Computed values

Task: estimate the DFT-PBE result for ordered Mg0.125Cd0.375Zn0.5O in P3m1 (biaxial ε_∥ = +2.25%, (0001) plane).
Answer: lattice constant a 3.474 Å, lattice constant c 21.97 Å, density 5.433 g/cm³, mean distance to the nearest neighbour 2.040 Å, shortest distance from Zn to its first shell of neighbours 1.984 Å and longest distance from Zn to its first shell of neighbours 2.081 Å

Task: estimate the EAM (force field) result for Fe5Co4Ni in R-3m.
Answer: shear modulus (Hill average) 63.01 GPa, Young's modulus (Hill average) 168.8 GPa, elastic constant C11 306.7 GPa, elastic constant C12 127.1 GPa, elastic constant C13 92.62 GPa and elastic constant C33 342.4 GPa

Task: estimate the rev-vdW-DF2 result for WTiS3Se in P3m1 (external pressure of 6 GPa).
Answer: change in volume -9.120 %

Q: What does DFT-PBEsol give for ordered PtGe0.25Si0.75 in R3m?
A: The density is 12.96 g/cm³, the mean distance to the nearest neighbour is 2.493 Å, the lattice constant a is 6.957 Å, the lattice constant c is 8.594 Å and the mean distance from the Pt site to its 13 nearest neighbours is 2.938 Å.